First-principles data

PBEsol run on AlGa3O6 (Cm), under biaxial strain of -0.8% in the (001) plane finished: harmonic average of the effective mass of holes over crystal directions = 3.304 m0, strain energy = 1.576 meV atom⁻¹, mean in-plane normal stress in the tension-positive convention = -2.722 GPa
revPBE run on BiTlCs2Br6 (Fm-3m), under biaxial strain of -2.4% in the (001) plane finished: harmonic average of the effective mass of holes over crystal directions = 0.153 m0
PBE run on InYBa2Se5 (Cmc2_1), under biaxial strain of +1% in the (001) plane finished: harmonic average of the effective mass of holes over crystal directions = 0.575 m0
PBEsol run on Zn2SeTe, two-dimensional structure, lattice parameters set to Sn2SeTe values (remark: doubtful: a control may not isolate what it is meant to, or may not be quite as described) finished: harmonic average of the effective mass of holes over crystal directions = 0.425 m0
PBEsol run on Sn2GeSiO8 (Cmmm), ε_[010] = -0.75%, uniaxial (remark: doubtful: the differences between the cells may be largely numerical noise or rounding) finished: harmonic average of the effective mass of holes over crystal directions = 1.336 m0
PBE run on h-BN (P63/mmc), -1% biaxial strain in the (0001) plane (remark: doubtful) finished: harmonic average of the effective mass of holes over crystal directions = 1.054 m0
mBJ run on Ge2N2O (Cmc2_1), under biaxial strain of +3% in the (001) plane, other dimensions fixed (remark: doubtful) finished: harmonic average of the effective mass of holes over crystal directions = 2.708 m0
vdW-DF-C09 run on BiZrBaNaO6 (F-43m), under biaxial strain of +0.5% in the (001) plane (remark: doubtful) finished: harmonic average of the effective mass of holes over crystal directions = 1.500 m0
PBEsol run on Ca3P2 (P-3m1) finished: harmonic average of the effective mass of holes over crystal directions = 0.424 m0
SCAN run on Sn3MgO4 (P4mm), at 0.5 GPa finished: harmonic average of the effective mass of holes over crystal directions = 0.946 m0
LDA run on ZrO2 (P4_2/nmc) (remark: doubtful) finished: harmonic average of the effective mass of holes over crystal directions = 1.166 m0
PBEsol run on tetragonal NbNaO3 (P4/mbm), under biaxial strain of +1% in the (100) plane (remark: doubtful) finished: harmonic average of the effective mass of holes over crystal directions = 1.648 m0
LDA+U run on TiSiO4 (P6_3mc) (remark: doubtful) finished: harmonic average of the effective mass of holes over crystal directions = 1.820 m0
TPSS run on Ti2SrBaO6 (Pm), under biaxial strain of +2.4% in the (100) plane, other dimensions fixed finished: harmonic average of the effective mass of holes over crystal directions = 1.237 m0
rev-vdW-DF2 run on SnGe3SSe3 (Pm), +3% axial strain along [001] at fixed cross-section finished: harmonic average of the effective mass of holes over crystal directions = 0.297 m0, strain energy = 3.146 meV atom⁻¹, uniaxial stress (tension positive) = 1.398 GPa
PBEsol run on Ta2HfMgO8 (C2) finished: harmonic average of the effective mass of holes over crystal directions = 2.545 m0
PBE run on SnTiBa2O6 (P4/mmm), +2.4% axial strain along [001] at fixed cross-section (remark: doubtful) finished: harmonic average of the effective mass of holes over crystal directions = 1.181 m0
PBE run on wurtzite BP finished: harmonic average of the effective mass of holes over crystal directions = 0.363 m0
PBEsol run on Na2CO3 (C2/m), under biaxial strain of +1.5% in the (001) plane, other dimensions fixed (remark: doubtful) finished: harmonic average of the effective mass of holes over crystal directions = 3.106 m0
GLLB-SC run on HgZnS2 (P3m1) finished: harmonic average of the effective mass of holes over crystal directions = 0.340 m0
optB86b-vdW run on ZrSiC2 (Cm) finished: harmonic average of the effective mass of holes over crystal directions = 1.625 m0
LDA run on GeSiO4 (C2) (remark: doubtful) finished: harmonic average of the effective mass of holes over crystal directions = 3.640 m0
LDA run on FeMgCaH6 (F-43m) (remark: doubtful) finished: harmonic average of the effective mass of holes over crystal directions = 7.976 m0
GLLB-SC run on moschelite (HgI) (I4/mmm), at 2 GPa finished: harmonic average of the effective mass of holes over crystal directions = 0.419 m0
PBE run on InAgRbCsCl6 (F-43m) (remark: doubtful) finished: harmonic average of the effective mass of holes over crystal directions = 0.625 m0
WC run on B2NP (R3m) finished: harmonic average of the effective mass of holes over crystal directions = 0.301 m0
PBE run on Sc3AlIn2N6 (C2/m) finished: harmonic average of the effective mass of holes over crystal directions = 0.308 m0
LDA run on Al3YO6 (R3) (remark: doubtful) finished: harmonic average of the effective mass of holes over crystal directions = 1.067 m0
PBE+D3+SOC run on trigonal Se, +2% axial strain along [11-20] at fixed cross-section (remark: doubtful: it relaxed to a cell whose proportions differ from the given one's by over 8%) finished: harmonic average of the effective mass of holes over crystal directions = 0.185 m0, strain energy = 1.309 meV atom⁻¹, uniaxial stress (tension positive) = 0.772 GPa [observed: unstrained Se (trigonal, P3121): hole mass = 1.4 m_e (density-of-states)]
PBE run on Na2YAuCl6 (Fm-3m), at 2 GPa finished: harmonic average of the effective mass of holes over crystal directions = 0.746 m0
BLYP+D3(BJ) run on Ba2Si (Fm-3m) finished: harmonic average of the effective mass of holes over crystal directions = 0.466 m0, VRH shear modulus G = 9.26 GPa, Young's modulus E in the Hill approximation = 24.74 GPa, elastic stiffness constant C11 = 54.57 GPa, elastic stiffness constant C12 = 10.34 GPa
rev-vdW-DF2 run on 2H-MoTe2 (P63/mmc) finished: harmonic average of the effective mass of holes over crystal directions = 1.500 m0